At the r2SCAN + spin-orbit coupling level, Sr3Al2Sn2 (Immm) (r2SCAN structure, axes a < b < c) shows a ρ₀λ product along a (constant mean free path approximation) of 28.8 ×10⁻¹⁶ Ω m², a ρλ along the b axis at constant λ of 37.8 ×10⁻¹⁶ Ω m², a resistivity–mean free path product for transport along c, constant-λ approximation of 302 ×10⁻¹⁶ Ω m² and a ρ·λ (constant-MFP model, with ρ taken as 3/Tr σ) of 46.5 ×10⁻¹⁶ Ω m².
According to r2SCAN + spin-orbit coupling, SrRh2As2 (I4/mmm) (r2SCAN structure) has a ρ₀λ product along a (constant mean free path approximation) of 14.2 ×10⁻¹⁶ Ω m², a resistivity–mean free path product for transport along c, constant-λ approximation of 16.8 ×10⁻¹⁶ Ω m² and a ρ·λ (constant-MFP model, with ρ taken as 3/Tr σ) of 15.0 ×10⁻¹⁶ Ω m².
At the LAK level, Li2PtSb (F-43m) (r2SCAN structure) shows a ρ₀λ product (constant mean free path approximation) of 11.7 ×10⁻¹⁶ Ω m².
At the r²SCAN level, full-Heusler Ga2RhLi (r2SCAN structure) shows a ρ₀λ product (constant mean free path approximation) of 8.19 ×10⁻¹⁶ Ω m².
At the r²SCAN level, tetragonal AlHf2 (I4/mcm, tetragonal) (r2SCAN structure) shows a ρ₀λ product along a (constant mean free path approximation) of 18.2 ×10⁻¹⁶ Ω m², a resistivity–mean free path product for transport along c, constant-λ approximation of 8.85 ×10⁻¹⁶ Ω m² and a ρ·λ (constant-MFP model, with ρ taken as 3/Tr σ) of 13.5 ×10⁻¹⁶ Ω m².
At the LAK level, LiZnGe (P-6m2) (r2SCAN structure) shows a ρ₀λ product along a (constant mean free path approximation) of 20.2 ×10⁻¹⁶ Ω m², a resistivity–mean free path product for transport along c, constant-λ approximation of 51.8 ×10⁻¹⁶ Ω m² and a ρ·λ (constant-MFP model, with ρ taken as 3/Tr σ) of 25.3 ×10⁻¹⁶ Ω m².
At the r²SCAN level, MgCu2-type Pt2Sr (r2SCAN structure) shows a ρ₀λ product (constant mean free path approximation) of 12.6 ×10⁻¹⁶ Ω m².
At the LAK level, NbRh3 (Pm-3m) (r2SCAN structure) shows a ρ₀λ product (constant mean free path approximation) of 9.53 ×10⁻¹⁶ Ω m².
At the LAK level, ScAu4 (I4/m) (r2SCAN structure) shows a ρ₀λ product along a (constant mean free path approximation) of 16.4 ×10⁻¹⁶ Ω m², a resistivity–mean free path product for transport along c, constant-λ approximation of 16.7 ×10⁻¹⁶ Ω m² and a ρ·λ (constant-MFP model, with ρ taken as 3/Tr σ) of 16.5 ×10⁻¹⁶ Ω m².
At the r²SCAN level, orthorhombic NiMgGe (Pnma, orthorhombic) (remark: not checked against measurements) shows a ρ₀λ product along a (constant mean free path approximation) of 21.4 ×10⁻¹⁶ Ω m², a ρλ along the b axis at constant λ of 9.89 ×10⁻¹⁶ Ω m², a resistivity–mean free path product for transport along c, constant-λ approximation of 15.1 ×10⁻¹⁶ Ω m² and a (ρ₀λ)_avg, average over transport directions, constant mean free path of 14.0 ×10⁻¹⁶ Ω m².
According to r²SCAN, cubic sodium thallide (NaTl) (Fd-3m, cubic) (r2SCAN structure) (remark: the lattice has imaginary phonons at 295 K in one or more functionals) has a ρ₀λ product (constant mean free path approximation) of 29.0 ×10⁻¹⁶ Ω m².
According to HSE, orthorhombic SnPtCa (Pnma, orthorhombic) (r2SCAN structure, axes b < a < c) has a ρ₀λ product along a (constant mean free path approximation) of 32.8 ×10⁻¹⁶ Ω m², a ρλ along the b axis at constant λ of 17.2 ×10⁻¹⁶ Ω m², a resistivity–mean free path product for transport along c, constant-λ approximation of 17.9 ×10⁻¹⁶ Ω m² and a ρ·λ (constant-MFP model, with ρ taken as 3/Tr σ) of 20.8 ×10⁻¹⁶ Ω m².
At the LAK level, tetragonal SnAu2Y2 (P42/mnm, tetragonal) (r2SCAN structure) shows a ρ₀λ product along a (constant mean free path approximation) of 42.4 ×10⁻¹⁶ Ω m², a resistivity–mean free path product for transport along c, constant-λ approximation of 15.6 ×10⁻¹⁶ Ω m² and a ρ·λ (constant-MFP model, with ρ taken as 3/Tr σ) of 27.0 ×10⁻¹⁶ Ω m².
According to r2SCAN + spin-orbit coupling, CaPdSi (P21/c) (r2SCAN structure, axes b < a < c) has a ρ·λ (constant-MFP model, with ρ taken as 3/Tr σ) of 26.8 ×10⁻¹⁶ Ω m².
At the LAK level, Zr2Au2In (P4/mbm) (r2SCAN structure) shows a ρ₀λ product along a (constant mean free path approximation) of 27.0 ×10⁻¹⁶ Ω m², a resistivity–mean free path product for transport along c, constant-λ approximation of 12.0 ×10⁻¹⁶ Ω m² and a ρ·λ (constant-MFP model, with ρ taken as 3/Tr σ) of 19.0 ×10⁻¹⁶ Ω m².
At the r2SCAN + spin-orbit coupling level, hexagonal Mo3TlTe3 (P63/m, hexagonal) (r2SCAN structure) (remark: without dispersion, so weakly bound layers or chains may lie too far apart; its Fermi surface is small, so slight doping could change this greatly) shows a ρ₀λ product along a (constant mean free path approximation) of 4240 ×10⁻¹⁶ Ω m², a resistivity–mean free path product for transport along c, constant-λ approximation of 58.9 ×10⁻¹⁶ Ω m² and a ρ·λ (constant-MFP model, with ρ taken as 3/Tr σ) of 172 ×10⁻¹⁶ Ω m².
At the r²SCAN level, Ba2PdP3 (P21/c) (r2SCAN structure, axes a < b < c) (remark: without dispersion, so weakly bound layers or chains may lie too far apart) shows a ρ·λ (constant-MFP model, with ρ taken as 3/Tr σ) of 47.7 ×10⁻¹⁶ Ω m².
At the LAK level, cubic perovskite NbBaO3 (Pm-3m, cubic) (r2SCAN structure) shows a ρ₀λ product (constant mean free path approximation) of 15.3 ×10⁻¹⁶ Ω m².